RPBE on r²SCAN+rVV10 geometries predicts that one Nb atom on free-standing monolayer 1T-SnS2 with one S vacancy in the upper face (remark: not checked against measurements; may not be converged; a trap on the path costs more to leave; from below, a trap on the path costs more to leave) has a top-to-bottom penetration barrier (E_b) from the as-landed adsorbed state of 0.33 eV and an E_a for penetration of the sheet from below, from the landing site of 1.22 eV.
PBEsol gives migration of Pt atoms through the bulk copper lattice (remark: the same calculation in r2SCAN missed its lab check) a Pt_Cu–V_Cu pair migration barrier of 1.21 eV.
HSE06 predicts that an Au_Al center in YAl₃N₄ (Cm, No. 8) (alloy with ordered site occupancy, 2a crystallographic site with 4 adjacent nitrogen atoms, 1.96 Å away on average) has a nearest-neighbour distance d_NN of Au (neighbour: N), charge -2 of 2.09 angstrom and a Δr(Au) from the lattice site, q = -2 of 0.63 angstrom.
RPBE//rev-vdW-DF2 predicts that the reaction AlH3(N(CH3)3)* → AlH3* + N(CH3)3* on Al-terminated RuAl(100) precovered with 22.3 Ru per nm² (1.07 nm² surface supercell) (remark: a bond is so stretched that an adsorbate may be little more than its pieces; the program warned about an electronic state; a pose with a barely broken bond is lower; an adsorbed state may be short-lived; it may split as it lands; the layer has a lower arrangement that the search missed; the layer is metastable) has a transition-state energy relative to the adsorbed reactant of 1.79 eV.